| formula | case | theory | remark | result |
|---|---|---|---|---|
| gaseous GaCl2Br | name: bromodichlorogallium | binary-encounter-Bethe (BEB) theory on G0W0 levels//ωB97X-D3(BJ) | not checked against measurements | total electron ionization cross section at 12 eV 0.112 Å²; total electron ionization cross section at 15 eV 1.94 Å²; total electron ionization cross section at 20 eV 5.30 Å²; total electron ionization cross section at 30 eV 9.44 Å²; total electron ionization cross section at 50 eV 12.5 Å²; total electron ionization cross section at 70 eV 13.0 Å² |
| diffusion of rhenium along the Σ3 (112)[11̄0] symmetrical tilt grain boundary in body-centered cubic molybdenum | - | PBEsol | the same calculation in r2SCAN missed its lab check | segregation energy from the Mo lattice interior, most stable bulk site as reference (negative = stable segregation) -0.15 eV |
| polar orthorhombic Hf₀.₂₅Zr₀.₇₅O₂ (space group 29) with a cation-site Ge fraction of 3.12% | zero stress, single Zr₂₄Hf₇GeO₆₄ SQS, lowest-energy unconstrained switching path found, 32 f.u. reversed | r2SCAN+rVV10 | not checked against measurements | barrier height for polarization switching 24.5 meV per formula unit |
| uncovered InP (110) crystal face | etch step *In + *PH2 + HF(g) → *In-F + PH3(g) (HF turning PH2 into PH3; once the site has reacted with 2 HF), cell area 1.47 nm² | r2SCAN+rVV10 | - | length of the newly formed In–F bond in the product 1.98 angstrom |
| amorphous In-Ga-Zn oxide (In:Ga:Zn = 1:3:6) | hydroxyl's H at interstitial H (charge +1) | r²SCAN | such values missed their lab check, which had only other elements; a learned potential made the glass; some sites aren't minima in HSE06; some sites include a lasting rearrangement of the glass | ²H quadrupole coupling e²qQ/h (C_Q), average magnitude over the 3 sites with the H-bearing O bonded to 1 In and 1 Zn 0.260 MHz; ²H quadrupole coupling e²qQ/h (C_Q), average magnitude over the 6 sites with the H-bearing O bonded to 1 In and 2 Zn 0.218 MHz; size of the quadrupole coupling C_Q of ²H, mean over the 8 sites where its O is bonded to 3 Zn 0.214 MHz |
| adsorbate-free Ru(0001) | band of the C-H stretch of CH3 bonded to N (the 3rd highest in wavenumber of 4 such; 3 modes per cell) at the reacting site after the step Ti(NMe2)4 → Ti(NMe2)3* + NMe2*, 1.0 nm² surface cell | rev-vdW-DF2 | such values missed their lab check in r2SCAN+rVV10; the product may have lower forms | intensity-weighted band centre (harmonic) 2770 cm^-1 |
| CF₄ adsorbed on fluorinated anatase TiO₂(101), with 5.2 terminal F and 5.2 bridging F per nm² | undissociated, 0.86 molecules/nm² | r2SCAN+rVV10 | - | Bader net charge on the adsorbed molecule or its fragments 0.00 e; E_vac(after adsorption) − E_vac(before adsorption) -0.05 eV |
| solid Ga(C13H25N2)(C4H9)2 (C13H25N2 has SMILES CC(=CC(C)=NC(C)(C)C)[N-]C(C)(C)C, C4H9 has SMILES [CH2-]C(C)C) | hypothetical molecular crystal isostructural with its aluminum counterpart, space group P21/c, 4 formula units per primitive cell | rev-vdW-DF2 | - | mean distance between bonded gallium and nitrogen atoms 2.028 angstrom; mean distance between bonded gallium and carbon atoms 2.015 angstrom; intermolecular d_min(C···H) 2.63 angstrom; shortest nonbonded H...H distance between molecules 2.16 angstrom; shortest nonbonded C...C distance between molecules 3.48 angstrom |